DFT results

crystal, case, theory, remark, distance of closest approach (at 1 eV) [Å], distance of closest approach (at 3 eV) [Å], distance of closest approach (at 10 eV) [Å], distance of closest approach (at 30 eV) [Å], distance of closest approach (at 100 eV) [Å], distance of closest approach (at 300 eV) [Å]
"Sb–Hg pair (neutral atoms, isolated)", "lowest electronic state found, head-on collision, vs. center-of-mass energy", scalar-relativistic MP2, not checked against measurements, 2.407, 2.094, 1.820, 1.565, 1.286, 1.034